First-principles data

AlCu (space group P-6m2), Li substituting for Cu, 1 in 18 | PBEsol | ΔE_sub -0.06 eV
β-Nb2N, (11-20)-oriented surface, 7.8 Å thick | LDA | surface formation energy 3.41 J m-2